Simulation summary

Within HSE06, the point defect K_{i} in S3SeZn4 in P-43m (ordered alloy) (remark: this charge state isn't settled) is found to have a shortest K–S bond length, q = -1 of 2.78 angstrom.